Computed values

With rev-vdW-DF2, we obtain for the reaction SiH4* → SiH3* + H* on Mo(110) precovered with 1.7 (CH3)3CN per nm² (1.75 nm² cell) (remark: this method missed its lab check on clean surfaces' barriers; no saddle was found on the path) a barrier along the proposed path, relative to the gas-phase reactant of -2.58 eV.
With rev-vdW-DF2, we obtain for the reaction H2O2* → 2 OH* on W(110) (remark: this method missed its lab check; no saddle, as the path falls straight to the products; a reactant or product has no intact minimum) a barrier along the proposed path, relative to the gas-phase reactant of -2.49 eV.
With optB88-vdW//rev-vdW-DF2, we obtain for SiH2(CH3)2(a) → SiH2CH3(a) + CH3(a) on the iridium (111) surface (remark: the same calculation in rev-vdW-DF2 missed its lab check; it probably has a faster way to split; no saddle was found on the path; a reactant or product has no intact minimum; further bonds break past the saddle) a barrier along the proposed path, relative to the gas-phase reactant of -0.40 eV.
Calculations on the decomposition of surface-bound SiH2(CH3)2 to surface-bound SiH(CH3)2 and hydrogen adatom on Ru(0001) with rev-vdW-DF2 (remark: this method missed its lab check; it probably has a faster way to split; no saddle was found on the path; a reactant or product has no intact minimum) yield a barrier along the proposed path, relative to the gas-phase reactant of -2.52 eV.
With rev-vdW-DF2, we obtain for the bond-breaking step RhCl(CO)2* → Rh(CO)2* + Cl* on chlorine-precovered rhodium (111), 6.0 Cl nm⁻² (1.01 nm² surface supercell) (remark: this method missed its lab check on clean surfaces' barriers; any barrier to entering the layer is left out; no saddle, and the path may rise further) a barrier along the proposed path, relative to the gas-phase reactant of -0.16 eV.